First-principles data

rhombohedral NiRh4Si2 in R-3m, rhombohedral, point defect As_Si, substituted fraction x = 1/8 / DFT-LDA (remark: doubtful: it includes the strain energy of another functional's geometry) / substitution energy E_sub 1.1 eV
tetragonal NbPd3Zn2 in P4/mmm, tetragonal, point defect Mo_Nb, substituted fraction x = 1/4 / HSE06 hybrid DFT / substitution energy E_sub 0.9 eV